Computed values

PBE gives Al₃Li alloyed with 2.4% Ru occupying Li sites an antiphase boundary energy on the glide plane of 95 mJ/m², an antiphase boundary energy on the cross-slip plane of 71 mJ/m², a change of the lattice constant by the solute of -0.624 % and a site-exchange energy of 0.70 eV.

Our DFT code (PBE) gives Al₃Sc alloyed with 3.7% Hf occupying Sc sites an antiphase boundary energy on the glide plane of 517 mJ/m², an antiphase boundary energy on the cross-slip plane of 381 mJ/m² and a change of the lattice constant by the solute of -0.114 %.

PBE predicts that RuAl with 2.4% Ta for Al has an antiphase boundary energy on the glide plane of 739 mJ/m², an antiphase boundary energy on the cross-slip plane of 1003 mJ/m², a change of the lattice constant by the solute of 0.311 % and a site-exchange energy of 3.45 eV.

VASP (PBEsol), unrelaxed predicts that Ni₃Ge alloyed with 3% Si occupying Ge sites has an antiphase boundary energy on the glide plane of 763 mJ/m², an antiphase boundary energy on the cross-slip plane of 593 mJ/m² and a change of the lattice constant by the solute of -0.224 %.